First-principles data

## methylated amorphous SiO2 (a model of SiOCH), with 2.8 Si-CH3 and 1.4 OH per nm², reaction C5H10F3OSi* + H* → C5H11F3OSi at a full inhibitor layer of (dimethylamino)dimethyl(3,3,3-trifluoropropyl)silane (bound by SiMe2(C2H4CF3)(NMe2) + H* → SiC5H10F3* + C2H7N; 0.7 per nm²), 1.45 nm² cell
HSE06-D3(BJ)//r²SCAN+rVV10 results
remark: r2SCAN+rVV10 missed its lab check on layers' densities and losses; a higher saddle may lie on the way; from a constrained structure, not a true saddle; one patch of a glass that a learned potential made; the saddle may be that of another motion; the slab may have a lower form
energy barrier to reaction: 6.26 eV